{"formula": "MoW3Ru10Cu2", "sg": "Imm2", "xc": "r2SCAN", "mean Mo–neighbor distance (12 nearest neighbors) [Å]": 2.692}